F6 Li1 Os1 (R-3), substitutional Cl impurity at the F site (Cl_F), dopant: Cl, 16.7% by DFT-PBEsol → calculated E_LUMO − E_HOMO 0.819 eV
monoclinic InVO4 (C2/m), substitutional Nb impurity at the In site (Nb_In) (site 1 of 2), dopant: Nb, 12.5% by DFT-PBEsol → calculated E_LUMO − E_HOMO 0.000 eV
wurtzite InSb (P63mc), Te substituting for In, 5.56% Te by hybrid DFT (HSE06) (remark: doubtful) → calculated E_LUMO − E_HOMO 0.111 eV, net spin magnetic moment per cell 1 μB
CuSiO3 (Pmma), Ge substituting for Cu, 1 in 6 by HSE06+D3(BJ) (remark: not the ground state) → calculated E_LUMO − E_HOMO 3.225 eV, net spin magnetic moment per cell 5 μB, largest atomic spin magnetic moment 0.785 μB
As1 Au1 Ca1 (P31m), substitutional S impurity at the As site (S_As) (next to 3 Au and 6 Ca), 1/9 substitution by DFT (LDA) → calculated E_LUMO − E_HOMO 0.000 eV
SiTe2 (C2/c), Nb substituting for Si, 1 in 12 by rVV10 (remark: doubtful: the moment doesn't fit the electron count, so bands are partly filled on this k-mesh) → calculated E_LUMO − E_HOMO 0.000 eV
Cl2 Mo1 O2 (Cc), neutral Cl-site vacancy (V_Cl) (site 2 of 2), 30 atoms per supercell by HISS → calculated E_LUMO − E_HOMO 2.260 eV, net spin magnetic moment per cell 1 μB
Cd3 Mg1 S2 Se2 (Amm2), substitutional Sb impurity at the Se site (Sb_Se), 1/8 substitution by hybrid DFT (HSE06) → calculated E_LUMO − E_HOMO 0.000 eV
Ba1 O1 Sr2 (Fd-3m), neutral interstitial O (O_i), 32 atoms per supercell by MS1 (remark: doubtful: the moment doesn't fit the electron count, so bands are partly filled on this k-mesh) → calculated E_LUMO − E_HOMO 0.000 eV
Tl2CuAsO4 (P21), neutral Tl vacancy (4-fold site), 32-atom cell by DFT-PBEsol → calculated E_LUMO − E_HOMO 0.000 eV
LiBaBO3 (P21/c), Mn substituting for Li, 1 in 4 by DFT-PBEsol → calculated E_LUMO − E_HOMO 1.173 eV
As1 In1, neutral H at an interstitial site (H_i), 32 atoms per supercell by DFT (r2SCAN) → calculated E_LUMO − E_HOMO 0.000 eV
Mg2PN3 (Cmc21), Sb substituting for Mg, 25% Sb by r2SCAN+D3(BJ)-ATM → calculated E_LUMO − E_HOMO 0.166 eV
In3GaAl4As8 (Cm), neutral Ga-on-As antisite (site 2 of 8), 32-atom cell by DFT-PBEsol → calculated E_LUMO − E_HOMO 0.000 eV
Mg2 O4 Pd1 (Cmmm), substitutional Cu impurity at the Pd site (Cu_Pd), 1/4 substitution by OFR2 → calculated E_LUMO − E_HOMO 0.384 eV
Ga6 In1 N7 (R3), neutral interstitial N (N_i), 28 atoms per supercell by hybrid DFT (HSE06) → calculated E_LUMO − E_HOMO 1.273 eV, net spin magnetic moment per cell 1 μB, largest atomic spin magnetic moment 0.309 μB
H4CdCN2OCl2 (P-1), substitutional Se impurity at the Cl site (Se_Cl) (2-fold site), 1/8 substitution by DD-RSH-CAM → calculated E_LUMO − E_HOMO 3.359 eV, net spin magnetic moment per cell 1 μB, largest atomic spin magnetic moment 0.544 μB
F2 O1 V1 (P21/c), substitutional N impurity at the O site (N_O), 1/8 substitution by hybrid DFT (HSE06) → calculated E_LUMO − E_HOMO 3.146 eV, net spin magnetic moment per cell 7 μB, largest atomic spin magnetic moment 0.812 μB
As1 Nb1 P1 Ta1 (Cc), neutral Ta-site vacancy (V_Ta) (site 2 of 2), 32 atoms per supercell by hybrid DFT (HSE06) → calculated E_LUMO − E_HOMO 0.000 eV
As2 In7 P2 Sb3 (I-4m2), neutral As-site vacancy (V_As), 28 atoms per supercell by hybrid DFT (HSE06) → calculated E_LUMO − E_HOMO 0.000 eV
Cs1 F6 Fe1 Ga1 (P312), neutral F-site vacancy (V_F), 27 atoms per supercell by DFT-PBEsol → calculated E_LUMO − E_HOMO 0.000 eV
Al1 Cr1 (Fd-3m), neutral antisite Cr on the Al sublattice (Cr_Al), 32 atoms per supercell by hybrid DFT (HSE06) (remark: doubtful) → calculated E_LUMO − E_HOMO 0.170 eV, net spin magnetic moment per cell 3 μB, largest atomic spin magnetic moment 3.516 μB
Al2 Ga6 N5 P3 (Pm), substitutional Ge impurity at the P site (Ge_P) (site 1 of 3), 1/6 substitution by r2SCAN+rVV10 → calculated E_LUMO − E_HOMO 0.000 eV
Ga3AlAs2Sb2 (P1), neutral H interstitial, 32-atom cell by r2SCAN+D4 (remark: doubtful: the moment doesn't fit the electron count, so bands are partly filled on this k-mesh) → calculated E_LUMO − E_HOMO 0.000 eV